Q: What does HSE06 (relaxed in HSE06) give for the N_O defect in melt-quenched amorphous InGaZnO₄ (quench rate: 3 K/ps) (on the oxygen site formerly bound to gallium at 1.88 Å, zinc at 2.02 and 2.10 Å and indium at 2.29 Å) (remark: a learned potential made the glass; not checked against measurements, and a related check on crystals missed; one site in one model)?
A: The E_CBM - E(-/0) is 0.86 eV and the E(-/0) - E_VBM is 1.80 eV.